DFT results

K2Pd2Sb [R-3m], neutral Pd vacancy, Pd-rich by r²SCAN -> defect formation energy 0.34 eV
magnesium cadmium selenide Mg4CdSe5 [No. 156], neutral Mg vacancy defect, μ_Mg at the Mg-rich limit by r2SCAN+rVV10 -> defect formation energy 5.43 eV
tantalum niobium carbide Ta4Nb2C5 [No. 12], neutral Ta vacancy defect, μ_Ta at the Ta-rich limit by r²SCAN -> defect formation energy 3.63 eV
AuAgTeS3 [No. 11], neutral S vacancy defect, μ_S at the S-rich limit by r²SCAN -> defect formation energy 1.08 eV
rooseveltite (bismuth arsenate), neutral O vacancy defect, μ_O at the O-rich limit by r²SCAN -> defect formation energy 1.99 eV
Tb5SiSe5 [No. 12], neutral Se vacancy defect, μ_Se at the Se-rich limit by r2SCAN+rVV10 -> defect formation energy 4.92 eV
double perovskite CoCa2TeO6, neutral O vacancy defect, μ_O at the O-rich limit by r2SCAN+U -> defect formation energy 3.73 eV
lithium nickel borate [No. 174], neutral O vacancy defect, μ_O at the O-rich limit by r2SCAN+U -> defect formation energy 6.01 eV
RbScO2 [P63/mmc], neutral O vacancy, O-rich by r²SCAN -> defect formation energy 7.10 eV
Sc4MgPt5 intermetallic [No. 123], neutral Sc vacancy defect, μ_Sc at the Sc-rich limit by r²SCAN -> defect formation energy 2.54 eV
chalcopyrite silver gallium selenide, neutral Ga vacancy defect, μ_Ga at the Ga-rich limit by r2SCAN+rVV10 -> defect formation energy 3.70 eV
platinum selenide Pt3Se4 [No. 166], neutral Se vacancy defect, μ_Se at the Se-rich limit by r2SCAN+rVV10 -> defect formation energy 2.08 eV
barium molybdenum nitride Ba2MoN3 [No. 64], neutral N vacancy defect, μ_N at the N-rich limit by r²SCAN -> defect formation energy 2.49 eV
Ca2AgZn3 intermetallic [No. 8], neutral Zn vacancy defect, μ_Zn at the Zn-rich limit by r2SCAN+rVV10 -> defect formation energy 1.00 eV
Cu4ZrS4 [I-42m], neutral Cu vacancy, Cu-rich by r²SCAN -> defect formation energy 0.38 eV
yttrium aluminum telluride Y2AlTe [No. 166], neutral Al vacancy defect, μ_Al at the Al-rich limit by r²SCAN -> defect formation energy 1.21 eV
SnCdAg2Se3S [No. 8], neutral Se vacancy defect, μ_Se at the Se-rich limit by r2SCAN+rVV10 -> defect formation energy 1.59 eV
cesium hafnium oxide Cs2Hf2O5 [No. 12], neutral O vacancy defect, μ_O at the O-rich limit by r²SCAN -> defect formation energy 6.05 eV
titanium tantalum carbide TiTa2C3 [No. 71], neutral C vacancy defect, μ_C at the C-rich limit by r²SCAN -> defect formation energy 0.57 eV
Pb4GeTe5 [No. 166], neutral Te vacancy defect, μ_Te at the Te-rich limit by r2SCAN+rVV10 -> defect formation energy 2.30 eV
Sr8As5Br [No. 82], neutral Sr vacancy defect, μ_Sr at the Sr-rich limit by r2SCAN+rVV10 -> defect formation energy 3.68 eV
barium niobium oxide BaNb4O11 [No. 182], neutral O vacancy defect, μ_O at the O-rich limit by r²SCAN -> defect formation energy 4.51 eV
In2GeTe [I-42d], neutral Te vacancy, Te-rich by r²SCAN -> defect formation energy 2.85 eV
LiCrTi2N4 [Imma], neutral N vacancy, N-rich by GGA-PBEsol -> defect formation energy 0.81 eV